First-principles data

## adsorbate-free Si(100) with buckled Si-Si dimers in a p(2×2) arrangement, surface Si atom (bonded to 3 Si, and to Ge of the adsorbate; 0.4 Å below the adsorbate-free surface's top heavy atom) beside reacted GeCl4 (split into Cl2Ge (on Si) and 2 × Cl (on Si)), adsorbed at a surface density of 0.85 × 10¹⁴ per cm²
PBEsol ΔSCF on r2SCAN+rVV10 geometries results
remark: its lab check passed, but had no case like this; other products may be lower
binding energy E$_b$ of the silicon 2p3/2 level with respect to the vacuum level of the surface without adsorbates (calibrated to one measured line): 104.30 eV
Si 2p3/2 core-level shift with respect to the substrate line: -0.04 eV